Calculated properties

- α-cristobalite SiO2(101) slab bearing 4.9 single silanols (≡Si-OH) per square nanometer of surface, band of the Si-O stretch of O bonded to Hf and Si (mixed with the Hf-O stretch of O bonded to Hf and Si; one mode per cell) at the reacting site after the step O-HfBr3* + H2O → O-HfBr2(OH)* + HBr (earlier: HfBr4 binds at O-H and loses Br as HBr), 1.6 nm² cell: DFT-PBEsol (remark: such values missed their lab check in r2SCAN+rVV10; the product may have lower forms) harmonic wavenumber 1023 cm-1
- cubic Y2O3 in Ia-3, F on O's site next to Si on Y's site, charge -2, C1 symmetry, local vibrational mode: the 2nd highest of 2 found about its light atoms, mainly a stretch of O-Si: HSE06 at r2SCAN's lattice (remark: its lab check passed, but had no case like this; the structure may be metastable in r2SCAN; may lie within the host's longitudinal optical band) harmonic wavenumber 637 cm-1
- amorphous InGaZnO4 with 6.9 OH per nm², band of the bend of OH bonded to two Zn (mixed with the bend of OH bonded to Ga; bend of OH bonded to Al and Zn; the higher in wavenumber of 2 such; one mode per cell) at the reacting site after the step O-AlCl2* + H2O → O-AlCl(OH)* + HCl (earlier: AlCl3 monomer binds at O-H and loses Cl as HCl), 1.2 nm² cell: r2SCAN+rVV10 (remark: such values missed their lab check in r2SCAN+rVV10; one small patch, and a learned potential made the glass; noisy force constants; the product may have lower forms) harmonic wavenumber 851 cm-1
- monoclinic ZrO2, C_O–La_Zr complex, charge -1, at a 4-fold site of O, C1 symmetry, local vibrational mode: the only one, an asymmetric Zr-C-Zr stretch: RPBE at r2SCAN's lattice (remark: its lab check passed, but had no case like this) harmonic wavenumber 852 cm-1
- alpha-SnO, F_O–H_i complex, charge +2, C1 symmetry, local vibrational mode: the 2nd highest of 3, a bend or wag of H across its bond to O: HSE06 at r2SCAN's lattice harmonic wavenumber (72-site cell, one k-point) 1019 cm-1
- hydroxylated (-111) face of monoclinic-phase HfO2 with singly coordinated OH at 2.3 nm⁻² and bridging OH at 2.3 nm⁻², band of the bend of OH bonded to three Hf (mixed with the antisymmetric Mo-O stretch of O bonded to Hf and Mo; motion of the slab's own bonds; the lower in wavenumber of 2 such; one mode per cell) at the reacting site after the step O-H* + O-MoO2Cl* → (O)2MoO2* + HCl (earlier: MoO2Cl2 binds at O-H and loses Cl as HCl), 1.3 nm² cell: r2SCAN+rVV10 (remark: such values missed their lab check in r2SCAN+rVV10; other bonds also changed, which the equation doesn't show; the product may have lower forms; less sure, as it couples to atoms that were held) harmonic wavenumber 648 cm-1
- Ru(0001) surface with a (2×2) overlayer of O in hcp hollows at 0.25 ML coverage, band of the skeletal bend at C bonded to three C, Pt and Ru (mixed with the C-C stretch of CH2 bonded to C and Ru; rock of CH2 bonded to C and Ru; the highest in wavenumber of 4 such; one mode per cell) at the reacting site after the step Pt(MeCp)Me3 → C9H15Pt* + H* (Pt(MeCp)Me3 dissociates at a C-H bond of the ring's methyl), 1.0 nm² cell: rev-vdW-DF2 (remark: such values missed their lab check in r2SCAN+rVV10; the product may have lower forms) harmonic wavenumber 623 cm-1
- cubic BAs in F-43m, no. 216, As_B–C_As complex, charge -1, C3v symmetry, local vibrational mode: the 2nd highest of 4, mostly of atoms other than the defect's C, 2-fold degenerate, in a phonon gap: DFT-r2SCAN (remark: its lab check passed, but had no case like this; the cell may be too small; may depend on the cell's size and k-points) harmonic wavenumber 575 cm-1
- wurtzite GaN, Si_Ga–F_i complex, charge 0, Cs symmetry, local vibrational mode: the highest of 10 found about its light atoms: RPBE at r2SCAN's lattice (remark: further local modes may be missing) harmonic wavenumber 837 cm-1
- β-Si3N4(0001) with surface densities of 6.0 nm⁻² for NH2 and 6.0 nm⁻² for NH, band of the antisymmetric N-H stretch of weakly hydrogen-bonded NH2 bonded to Hf and Si (the higher in wavenumber of 2 such; one mode per cell) at the reacting site after the step N-HfCl2(NH2)* + NH3 → N-HfCl(NH2)2* + HCl (earlier: HfCl4 binds at N-H and loses Cl as HCl, then NH3 replaces the grafted group's Cl with NH2, releasing HCl), 1.5 nm² cell: rev-vdW-DF2 (remark: such values missed their lab check in r2SCAN+rVV10; the product may have lower forms) harmonic wavenumber 3487 cm-1
- hydroxyl-covered (0001) face of alpha-Al2O3 with 15.3 bridged OH groups/nm², band of the O-H stretch of weakly hydrogen-bonded OH bonded to two Al (one mode per cell) at the reacting site after the step O-H* + Hf(MeCp)2Me(OMe) → O-Hf(MeCp)2(OMe)* + CH4, 1.4 nm² cell: DFT-PBEsol (remark: such values missed their lab check in r2SCAN+rVV10; the product may have lower forms) harmonic wavenumber 3659 cm-1
- bare Rh(111), band of the wag of CH2 bonded to C and two Rh (one mode per cell) at the reacting site before the step Et* + H* → C2H6 (earlier: C2H6 dissociates at a bond to H), 1.0 nm² cell: DFT-PBEsol (remark: such values missed their lab check in r2SCAN+rVV10) harmonic wavenumber 1164 cm-1
- zinc blende GaAs, V_Ga–H_i complex, charge -2, C3v symmetry, local vibrational mode: the 2nd highest of 2, a bend or wag of H across its bond to As, 2-fold degenerate: RPBE at r2SCAN's lattice harmonic wavenumber (64-site cell, one k-point) 514 cm-1
- HfSiO4 in I41/amd, Al on Si's site next to N on O's site, charge +3, C1 symmetry, local vibrational mode: the only one, mainly a stretch of O-N: DFT-r2SCAN (remark: its lab check passed, but had no case like this) harmonic wavenumber 1795 cm-1, harmonic wavenumber (¹⁵N in place of ¹⁴N at the defect's N) 1763 cm-1, harmonic wavenumber (¹⁸O in place of ¹⁶O at an O 1.17 Å from the defect's N) 1749 cm-1
- bare (111)-oriented Al, band of the antisymmetric Si-C stretch of CH3 bonded to Si (mixed with the rock of CH3 bonded to Si; 2 modes per cell) at the reacting site before the step SiMe3* → SiMe2* + Me* (earlier: SiMe3(NMe2) dissociates at its bond to NMe2), 1.1 nm² cell: DFT-PBEsol (remark: such values missed their lab check in r2SCAN+rVV10) harmonic wavenumber (intensity-weighted mean) 654 cm-1
- bare (110)-oriented Mo, band of the skeletal bend at Ru bonded to six C and three Mo (one mode per cell) at the reacting site after the step Ru(dmbd)(CO)3 → Ru(dmbd)(CO)2* + CO* (dmbd = 2,3-dimethylbutadiene), 1.1 nm² cell: rev-vdW-DF2 (remark: such values missed their lab check in r2SCAN+rVV10; the product may have lower forms) harmonic wavenumber 447 cm-1